Computed values

formula, space group, system, theory, remark, surface energy [J/m²]
PtNiGe₂(100) surface, Pmn2₁, 3.6 Å film, rev-vdW-DF2, doubtful: it includes the strain energy of another functional's geometry, 1.11
Li2CaSi, P4/mmm, "(110) surface, 7.5 Å film", PBEsol+D3(BJ), doubtful: it includes the strain energy of another functional's geometry, 0.71
tungsten mononitride(10-10) surface, P6₃mc, 7.5 Å film, optB88-vdW, doubtful: it includes the strain energy of another functional's geometry, 1.57
Hg2SeTe, P3m1, "(11-20) surface, 4.6 Å film", PET-MAD-S 1.6 (machine-learned potential), -, 0.14